Computed values

## CsSrH3 (Pm-3m), +2% strain applied along the [001] axis
DFT (PBEsol) results
mean atomic volume: 22 Å³/atom